Calculated properties

formula & symmetry & system & method & remark & result & measured \\
\hline
Fe$_{5}$Hf & F$\bar{4}$3m & P = 5 GPa & HISS & - & lowest optical phonon at the zone centre (negative if imaginary) 157.9 cm⁻¹ & - \\
Al$_{3}$Au$_{2}$HfPtTi$_{2}$ & Amm2 & - & SevenNet-0 (machine-learned potential) & - & lowest optical phonon at the zone centre (negative if imaginary) 59.83 cm⁻¹ & - \\
NbTaV$_{4}$ & F$\bar{4}$3m & - & MACE-MPA-0 (machine-learned potential) & - & lowest optical phonon at the zone centre (negative if imaginary) 144.2 cm⁻¹ & - \\
Hg$_{2}$MgTe$_{3}$ & Cmc2$_{1}$ & - & r²SCAN & - & lowest optical phonon at the zone centre (negative if imaginary) 19.26 cm⁻¹; mean lattice thermal conductivity at 300 K 0.592 W/(m K); mean lattice thermal conductivity at 300 K with a single isotope of each element 0.594 W/(m K) & - \\
CdMgSe$_{3}$Zn & P1 & - & PBEsol & - & lowest optical phonon at the zone centre (negative if imaginary) 41.16 cm⁻¹; mean electronic relative permittivity 6.443; long-wavelength refractive index (mean over directions) 2.538 & - \\
IO$_{3}$Rb & Pmn2$_{1}$ & - & PET-OMat-S (machine-learned potential) & - & lowest optical phonon at the zone centre (negative if imaginary) -39.85 cm⁻¹ & - \\
AgSe$_{2}$Y & P$\bar{4}$2$_{1}$m & - & r²SCAN & - & lowest optical phonon at the zone centre (negative if imaginary) 36.75 cm⁻¹; mean lattice thermal conductivity at 300 K 1.587 W/(m K); lattice thermal conductivity across the c axis at 300 K 1.606 W/(m K); lattice thermal conductivity along the c axis at 300 K 1.550 W/(m K); mean lattice thermal conductivity at 300 K with a single isotope of each element 1.594 W/(m K) & - \\
Te$_{4}$W$_{3}$ & P6$_{3}$/m & uniaxially strained by -3% along [1$\bar{1}$00] & r²SCAN & - & lowest optical phonon at the zone centre (negative if imaginary) 43.61 cm⁻¹ & - \\
rhombohedral graphite (C) & R$\bar{3}$m & +3.38% [1$\bar{1}$00]/[11$\bar{2}$0] shear strain & GFN1-xTB (tight binding) & - & lowest optical phonon at the zone centre (negative if imaginary) 763.5 cm⁻¹ & - \\
CdZn4S5 & R3m & - & PBEsol & - & lowest optical phonon at the zone centre (negative if imaginary) 37.90 cm⁻¹; mean electronic relative permittivity 6.198; long-wavelength refractive index (mean over directions) 2.490 & Cd0.2Zn0.8S (alloy): electronic permittivity 5.1 (infrared reflection) \\
In2S2Se & Immm & on the lattice of Sc2S2Se & PBEsol & - & lowest optical phonon at the zone centre (negative if imaginary) -58.22 cm⁻¹ & - \\
AlGePSr$_{2}$ & P2$_{1}$/m & - & r²SCAN & - & lowest optical phonon at the zone centre (negative if imaginary) 40.31 cm⁻¹; mean lattice thermal conductivity at 300 K 1.735 W/(m K); mean lattice thermal conductivity at 300 K with a single isotope of each element 1.746 W/(m K) & - \\
CaYC4 & Cmmm & +3% uniaxial strain along [001], other dimensions held & PBEsol & - & lowest optical phonon at the zone centre (negative if imaginary) 92.34 cm⁻¹ & - \\
NbPd$_{2}$Ta & P4mm & lattice parameters set to TaVPd$_{2}$ values & PET-MAD-S 1.6 (machine-learned potential) & - & lowest optical phonon at the zone centre (negative if imaginary) 144.7 cm⁻¹ & - \\
trigonal Se & - & uniaxial [1$\bar{1}$00] strain of +1.5%, laterally clamped & optB88-vdW & doubtful: it relaxed to a cell whose proportions differ from the given one's by over 8% & lowest optical phonon at the zone centre (negative if imaginary) 111.8 cm⁻¹ & - \\
In3NPSb & P3m1 & - & PET-MAD-S 1.6 (machine-learned potential) & - & lowest optical phonon at the zone centre (negative if imaginary) 34.21 cm⁻¹ & - \\